Within GGA-PBEsol, the band of the O-H stretch of hydrogen-bonded OH bonded to Si (one mode per cell) at the reacting site after the step O-Ru(C5H5)* + HCOOH → O-Ru(O2CH)* + CpH (earlier: RuCp2 binds at O-H and loses Cp as CpH) on α-cristobalite SiO2(101) with 4.9 single silanols per nm² (1.6 nm² cell) (remark: the product may have lower forms) is found to have an average length of the stretching bonds of 0.995 Å.

The band of the O-H stretch of hydrogen-bonded OH bonded to Al and In (one mode per cell) at the reacting site after the step O-AlCl2* + H2O → O-AlCl(OH)* + HCl (earlier: AlCl3 monomer binds at O-H and loses Cl as HCl) on amorphous InGaZnO4 surface with 6.9 OH groups per nm² (cell area 1.2 nm²) was studied in GGA-PBEsol (remark: one small patch, and a learned potential made the glass; the product may have lower forms), where its average length of the stretching bonds equals 1.025 Å.

The band of the Si-H stretch of SiH bonded to Ge and two Si (one mode per cell) at the reacting site after the step PH3(g) → PH2* + H* (at two bonded surface atoms (bare Ge and bare Ge)) on otherwise H-covered Si(110) (1.3 nm² cell) was studied in r²SCAN+rVV10 (remark: the product may have lower forms), where its average length of the stretching bonds equals 1.495 Å and its longitudinal interatomic force constant (Cartesian IFC) of the bond equals 15.8 eV/Å².

The band of the Al-Si stretch of Si bonded to Al and three C (mixed with the motion of the slab's own bonds; 2 modes per cell) at the reacting site before the step SiMe3* → SiMe2* + Me* (earlier: SiMe3(NMe2) dissociates at its bond to NMe2) on clean Al(111) (cell area 1.1 nm²) was studied in r²SCAN+rVV10, where its average length of the stretching bonds equals 2.510 Å, its longitudinal interatomic force constant (Cartesian IFC) of the bond equals 5.5 eV/Å² and its weight of the assigned motion in the band equals 28 %.

The band of the C-H stretch of CH2 bonded to C and three Mo (the higher in wavenumber of 2 such; one mode per cell) at the reacting site after the step Et* → CH2=CH2* + H* (earlier: Et is adsorbed alone) on clean Mo(110) (cell area 1.1 nm²) was studied in rev-vdW-DF2 (remark: the product may have lower forms), where its average length of the stretching bonds equals 1.106 Å.

Within rev-vdW-DF2, the band of the antisymmetric Hf-O stretch of O bonded to three Hf (mixed with the antisymmetric Hf-O stretch of O bonded to two Hf; skeletal bend at Hf bonded to seven O; one mode per cell) at the reacting site after the step HfCl3* → HfCl2* + Cl* (earlier: HfCl4 dissociates at its bond to Cl) on bare monoclinic HfO2(-111) (1.3 nm² cell) (remark: the product may have lower forms) is found to have an average length of the stretching bonds of 2.054 Å.

Within GGA-PBEsol, the band of the symmetric C-H stretch of CH3 bonded to Al (5 modes per cell) at the reacting site after the step O-SiMe3* + Al2Me6 → O-Al2Me5* + SiMe4 (earlier: SiMe3(NMe2) binds at O-H and loses NMe2 as HNMe2) on hydroxylated α-Al2O3(0001) surface with 15.3 bridging OH groups per nm² (cell area 1.4 nm²) (remark: the product may have lower forms) is found to have an average length of the stretching bonds of 1.107 Å.

The band of the antisymmetric N-H stretch of hydrogen-bonded NH2 bonded to Si (2 modes per cell) at the reacting site before the step N-H* + SiMe3(NMe2) → N-SiMe3* + HNMe2 on β-Si3N4(10-10) covered with NH2 (4.5 nm⁻²) and NH (4.5 nm⁻²) (cell area 1.3 nm²) was studied in r²SCAN+rVV10, where its average length of the stretching bonds equals 1.015 Å and its longitudinal interatomic force constant (Cartesian IFC) of the bond equals 40.3 eV/Å².